Simulation summary

chalcopyrite BeSiAs2, (102) face / DFT-r2SCAN (remark: on (102), nearest to As and Si) / barrier to splitting gaseous H2 in r2SCAN: 0.2 eV / barrier to splitting adsorbed H2 in r2SCAN: 0.27 eV / transition-state energy for splitting H2 in r2SCAN: 0.20 eV
TlCdI3 (Pnma) / DFT-HSE06 / computed least direct gap: 2.92 eV